First-principles data

## Y$_3$Au$_2$Al (P4/mmm, tetragonal)
DFT-r2SCAN results
C33: 115.8 GPa
C44: 40.24 GPa
Poisson's ratio (Voigt–Reuss–Hill average): 0.311
longitudinal wave speed c$_L$ in a polycrystal: 3.981 km/s
v$_t$ (polycrystal): 2.085 km/s
θ$_D$ from elastic constants: 243.2 K

## K$_2$NaNbO$_4$ (I$\bar{4}$, tetragonal)
DFT-r2SCAN results
remark: doubtful: it includes the strain energy of another functional's geometry
heat of formation: -2.41 eV/atom

## Ti6CuAl5 (Cmmm), Nb substituting for Ti (next to 6 Al, 2 Cu and 4 Ti), 1 in 18
DFT (LDA) results
DOS within ~0.4 eV of E$_F$: 0.904 states/eV per atom

## HfZrNbS$_6$ (P312, trigonal), 2D sheet, 1 monolayer
optB86b-vdW results
DOS within ~0.2 eV of E$_F$: 0.521 states/eV per atom

## Ba$_3$MgY$_3$Se$_8$ (R$\bar{3}$m, rhombohedral), bromine-on-selenium substitution (Br$_{\mathrm{Se}}$) (6-fold site), 1 out of 16
r2SCAN+SOC results
remark: doubtful: it includes the strain energy of another functional's geometry
ΔE$_{sub}$: 1.32 eV

## Pd$_2$Ga$_2$Al (P$\bar{3}$m1, trigonal), (11$\bar{2}$0)-oriented surface, 8.4 Å slab
rev-vdW-DF2 results
calculated electronic band gap: 0.00 eV

## IrCu (C2/m, monoclinic), (100)-oriented surface, 17.1 Å slab
r2SCAN+SOC results
calculated electronic band gap: 0.00 eV

## CoAs$_2$O$_6$ (P$\bar{3}$1m, trigonal), (11$\bar{2}$0)-oriented surface, 7.2 Å slab
DFT-r2SCAN results
remark: not the ground state
electron affinity χ: 5.56 eV

## Hf3Ti5C2N4 (P1)
HISS results
DOS within ~0.4 eV of E$_F$: 0.256 states/eV per atom

## Ti$_4$Cu$_2$AlPt$_3$ (Amm2, orthorhombic)
DFT-r2SCAN results
DOS within ~0.4 eV of E$_F$: 0.893 states/eV per atom

## YRh$_4$Ge$_2$ (P4$_2$/mnm, tetragonal), copper-on-rhodium substitution (Cu$_{\mathrm{Rh}}$), 1 out of 16
PET-OMat-S (machine-learned potential) results
ΔE$_{sub}$: 0.52 eV

## HfH$_2$Se$_2$ (C2/m, monoclinic), (010)-oriented surface, 11.4 Å slab
DFT-PBEsol results
electron affinity χ: 4.81 eV

## Cd3MgS4 (Cm)
BLYP results
hole effective mass m$_h$* harmonically averaged over directions: 0.418 m_0

## CsCaMnCl$_6$ (C2, monoclinic), (100)-oriented surface, 10.4 Å slab
DFT-PBEsol results
magnetic moment per atom: 0.44 μ_B/atom

## NbSnS2Se2 (C2/m), sheet, 2 layers
r2SCAN+D3(BJ) results
cleaving energy: 0.35 J m-2

## cubic In$_2$O$_3$, platinum-on-indium substitution (Pt$_{\mathrm{In}}$) (site 1 of 2), 1 out of 16
DFT-HSE06 results
remark: doubtful: it includes the strain energy of another functional's geometry
ΔE$_{sub}$: 4.13 eV

## MnGaAl (P4$_2$/mmc, tetragonal), neutral gallium antisite on the manganese site (Ga$_{\mathrm{Mn}}$), relative to the pure elements, supercell of 24 atoms
DFT-r2SCAN results
formation energy E$_f$: 1.36 eV

## CsRbH$_2$Br$_3$Cl (C2, monoclinic)
DFT-HSE06 results
heat of formation: -1.21 eV/atom

## SrPdAg$_4$ (F$\bar{4}$3m, cubic), neutral missing strontium atom (v$_{\mathrm{Sr}}$), supercell of 24 atoms
DFT-PBEsol results
DOS within ~0.4 eV of E$_F$: 0.290 states/eV per atom

## ZrTiSn (I4/mmm, tetragonal), (100)-oriented surface, 4.0 Å slab
DFT-HSE06 results
remark: doubtful: it includes the strain energy of another functional's geometry
E$_{surf}$: 1.86 J m-2

## Sr2Rh5Ge4 (Fmmm), neutral Ge vacancy, 33-atom cell
DFT-HSE06 results
DOS within ~0.4 eV of E$_F$: 0.286 states/eV per atom

## UAu$_2$Al$_2$ (Cmme, orthorhombic), (110)-oriented surface, 4.3 Å slab
DFT (LDA) results
remark: not the ground state
E$_{surf}$: 1.49 J m-2

## BaGaAlTe$_4$ (P4/nbm, tetragonal), (100)-oriented surface, 12.6 Å slab
DFT-PBEsol results
electron affinity χ: 4.05 eV

## Co$_2$AlSi (Fm$\bar{3}$m, cubic), arsenic-on-silicon substitution (As$_{\mathrm{Si}}$), 1 out of 8
DFT-r2SCAN results
ΔE$_{sub}$: 1.67 eV